Calculations on the aqueous cleavage of the Si-Si bond of SiH-Si across the dimer of a nine-atom cage cut from Si(100) and capped with H (a cluster model of silicon) by water (3 further explicit waters, in pure water, direct path with no adduct) with ωB97M-V/SMD//B3LYP-D4 (remark: this method missed its lab check) yield a gas-phase electronic part of the Gibbs energy barrier at 25 °C of 106.2 kJ/mol, a continuum solvation part of the Gibbs energy barrier at 25 °C of -43.7 kJ/mol, a zero-point part of the Gibbs energy barrier at 25 °C of -7.3 kJ/mol, a thermal enthalpy part of the Gibbs energy barrier at 25 °C of 2.5 kJ/mol and an entropic (-TΔS) part of the Gibbs energy barrier at 25 °C of 39.1 kJ/mol.
Calculations on Si–Si bond cleavage in the SiGe cluster model SiH(GeH3)(SiH3)-SiH3 by F⁻ in aqueous solution (associative attack at 1 molar etchant, with 3 more water molecules included explicitly) with ωB97M-V/SMD//B3LYP-D4 (remark: this method missed its lab check) yield a gas-phase electronic part of the Gibbs energy barrier at 25 °C of -27.8 kJ/mol, a continuum solvation part of the Gibbs energy barrier at 25 °C of 85.1 kJ/mol, a zero-point part of the Gibbs energy barrier at 25 °C of -3.7 kJ/mol, a thermal enthalpy part of the Gibbs energy barrier at 25 °C of -2.4 kJ/mol and an entropic (-TΔS) part of the Gibbs energy barrier at 25 °C of 59.6 kJ/mol.
With ωB97M-V/SMD//B3LYP-D4, we obtain for the reaction of H2O2 with Si(OSiH3)2F–OSiH3 (model compound for SiO2) in water that cleaves the Si–O linkage but not the reagent's O–O bond (associative attack at 1 molar etchant, with 3 more water molecules included explicitly) (remark: this method missed its lab check) a gas-phase electronic part of the Gibbs energy barrier at 25 °C of -31.3 kJ/mol, a continuum solvation part of the Gibbs energy barrier at 25 °C of 43.5 kJ/mol, a zero-point part of the Gibbs energy barrier at 25 °C of 6.7 kJ/mol, a thermal enthalpy part of the Gibbs energy barrier at 25 °C of -3.4 kJ/mol and an entropic (-TΔS) part of the Gibbs energy barrier at 25 °C of 64.6 kJ/mol.
Calculations on the aqueous-phase scission of the Si-C linkage by HF2⁻ in the SiF3-CH3 cluster representing an organosilicate low-κ dielectric (associative attack at 1 molar etchant, with 2 more water molecules included explicitly) with ωB97M-V/SMD//B3LYP-D4 (remark: this method missed its lab check) yield a gas-phase electronic part of the Gibbs energy barrier at 25 °C of 79.1 kJ/mol, a continuum solvation part of the Gibbs energy barrier at 25 °C of -23.7 kJ/mol, a zero-point part of the Gibbs energy barrier at 25 °C of 5.5 kJ/mol, a thermal enthalpy part of the Gibbs energy barrier at 25 °C of -2.0 kJ/mol and an entropic (-TΔS) part of the Gibbs energy barrier at 25 °C of 56.4 kJ/mol.
With ωB97M-V/SMD//B3LYP-D4, we obtain for the oxidation of the Si–Si bond in the silicon cluster model SiH2(OH)-SiH2OH by HO2⁻ in aqueous solution (3 additional explicit water molecules, 1 M etchant, stepwise oxidation) (remark: this method missed its lab check) a gas-phase electronic part of the Gibbs energy barrier at 25 °C of 58.0 kJ/mol, a continuum solvation part of the Gibbs energy barrier at 25 °C of -28.8 kJ/mol, a zero-point part of the Gibbs energy barrier at 25 °C of -2.4 kJ/mol, a thermal enthalpy part of the Gibbs energy barrier at 25 °C of -2.1 kJ/mol and an entropic (-TΔS) part of the Gibbs energy barrier at 25 °C of 7.5 kJ/mol.
With ωB97M-V/SMD//B3LYP-D4, we obtain for low-k OSG Si-C scission by 2 HF (aqueous, cluster model Si(OSiH3)3-CH3) (3 more waters included explicitly, 1 mol dm⁻³ etchant with its components already associated, proceeds associatively) (remark: this method missed its lab check) a gas-phase electronic part of the Gibbs energy barrier at 25 °C of 112.9 kJ/mol, a continuum solvation part of the Gibbs energy barrier at 25 °C of -10.6 kJ/mol, a zero-point part of the Gibbs energy barrier at 25 °C of 9.0 kJ/mol, a thermal enthalpy part of the Gibbs energy barrier at 25 °C of -5.1 kJ/mol and an entropic (-TΔS) part of the Gibbs energy barrier at 25 °C of 70.8 kJ/mol.
With ωB97M-V/SMD//B3LYP-D4, we obtain for the aqueous cleavage of the Si-O bond of Si(OH)2-O in the ring Si(OH)2O(SiH2O) (a cluster model of strained SiO2) by HF with H3O⁺ (3 more waters included explicitly, 1 mol dm⁻³ etchant with its components already associated, proceeds associatively) (remark: this method missed its lab check) a gas-phase electronic part of the Gibbs energy barrier at 25 °C of -46.1 kJ/mol, a continuum solvation part of the Gibbs energy barrier at 25 °C of 16.9 kJ/mol, a zero-point part of the Gibbs energy barrier at 25 °C of 10.6 kJ/mol, a thermal enthalpy part of the Gibbs energy barrier at 25 °C of -1.7 kJ/mol and an entropic (-TΔS) part of the Gibbs energy barrier at 25 °C of 56.2 kJ/mol.
With ωB97M-V/SMD//B3LYP-D4, we obtain for the aqueous oxidation of the Si-Si bond of Si(SiH3)(PH2)(OH)-SiH3 (a cluster model of silicon with phosphorus) by H2O2 (3 additional explicit water molecules, 1 M etchant, stepwise oxidation) (remark: this method missed its lab check) a gas-phase electronic part of the Gibbs energy barrier at 25 °C of 39.7 kJ/mol, a continuum solvation part of the Gibbs energy barrier at 25 °C of 18.9 kJ/mol, a zero-point part of the Gibbs energy barrier at 25 °C of -1.2 kJ/mol, a thermal enthalpy part of the Gibbs energy barrier at 25 °C of -0.1 kJ/mol and an entropic (-TΔS) part of the Gibbs energy barrier at 25 °C of 52.9 kJ/mol.
With ωB97M-V/SMD//B3LYP-D4, we obtain for the Ga-O bond-breaking step in wet etching of Ga2O3 (modeled by the GaF2(H2O)-OGa(OH)2(H2O) cluster) by liquid water (hydrolysis in pure water, 3 additional explicit water molecules) (remark: this method missed its lab check; the metal has fewer neighbors than in many solids, so may react far more easily than its film; the metal may hold too few waters; ωB97M-V's barriers on metals are below measured ones; forms with a further bridge, which can be much lower, were left out) a gas-phase electronic part of the Gibbs energy barrier at 25 °C of 28.3 kJ/mol, a continuum solvation part of the Gibbs energy barrier at 25 °C of 19.8 kJ/mol, a zero-point part of the Gibbs energy barrier at 25 °C of -6.8 kJ/mol, a thermal enthalpy part of the Gibbs energy barrier at 25 °C of -1.6 kJ/mol and an entropic (-TΔS) part of the Gibbs energy barrier at 25 °C of 1.7 kJ/mol.
Calculations on the aqueous cleavage of the Si-Ge bond of Si(OSiH3)3-GeH3 (a cluster model of SiGe under its native oxide) by F⁻ (associative attack at 1 molar etchant, with 3 more water molecules included explicitly) with ωB97M-V/SMD//B3LYP-D4 (remark: this method missed its lab check; rough, as its top isn't a saddle; ωB97M-V's barriers for Ge and SiGe are far above those from measured etch rates) yield a gas-phase electronic part of the Gibbs energy barrier at 25 °C of -34.1 kJ/mol, a continuum solvation part of the Gibbs energy barrier at 25 °C of 2.3 kJ/mol, a zero-point part of the Gibbs energy barrier at 25 °C of 13.0 kJ/mol, a thermal enthalpy part of the Gibbs energy barrier at 25 °C of -1.7 kJ/mol and an entropic (-TΔS) part of the Gibbs energy barrier at 25 °C of 63.2 kJ/mol.
Calculations on the aqueous cleavage of the As-O bond of As(OH)2-OAs(OH)2 (a cluster model of the native oxide of a III-V compound of As) by HF2⁻ (with 3 extra water molecules treated explicitly, 1 mol L⁻¹ etchant, direct pathway involving no adduct) with ωB97M-V/SMD//B3LYP-D4 (remark: this method missed its lab check) yield a gas-phase electronic part of the Gibbs energy barrier at 25 °C of -107.2 kJ/mol, a continuum solvation part of the Gibbs energy barrier at 25 °C of 108.0 kJ/mol, a zero-point part of the Gibbs energy barrier at 25 °C of 3.8 kJ/mol, a thermal enthalpy part of the Gibbs energy barrier at 25 °C of 0.5 kJ/mol and an entropic (-TΔS) part of the Gibbs energy barrier at 25 °C of 53.7 kJ/mol.
Calculations on the aqueous-phase silicon–carbon bond oxidation of Si(OH)3-CH3 (a model cluster for a low-dielectric-constant organosilicate) with H2O2 as the oxidant (3 additional explicit water molecules, 1 M etchant, stepwise oxidation) with ωB97M-V/SMD//B3LYP-D4 (remark: this method missed its lab check; probably too high, as this functional overestimates saddles with a long O-O bond) yield a gas-phase electronic part of the Gibbs energy barrier at 25 °C of 53.1 kJ/mol, a continuum solvation part of the Gibbs energy barrier at 25 °C of 60.6 kJ/mol, a zero-point part of the Gibbs energy barrier at 25 °C of 6.8 kJ/mol, a thermal enthalpy part of the Gibbs energy barrier at 25 °C of -3.2 kJ/mol and an entropic (-TΔS) part of the Gibbs energy barrier at 25 °C of 57.1 kJ/mol.